DFT results

Within DD-PBE0 on HSE06 geometries, Cr on the B site in zinc-blende BN (charge 0, spin 3/2, about C2v symmetry, nucleus: B with 4 N at 1.53 to 1.58 Å, 2.66 Å from the atom with the most spin, mean of 4 alike) is found to have a ¹¹B Fermi contact term A_iso of 6.30 MHz, a ¹¹B anisotropic hyperfine constant b (A∥ = a + 2b) of 1.30 MHz and a net unpaired spin inside the atomic Voronoi polyhedron of 0.018 electrons.